r2SCAN gives a-SiO2 (1 OH : 6 Si) with a single K interstitial (q = +1, mean over supercells) (remark: not checked against measurements; the glass is a bond-switching model) a migration barrier over 10 Å from the lowest-energy site of 0.85 eV.

r2SCAN on HSE06 geometries predicts that interstitial gold in α-quartz silicon dioxide (charge +2, spin 1/2, about C2 symmetry, nucleus: O with 2 Si at 1.64 to 1.66 Å, 2.47 Å from the atom with the most spin, mean of 2 alike) (remark: the sign means little, as η is near 1) has an oxygen-17 quadrupole coupling constant (QCC) of -4.49 MHz.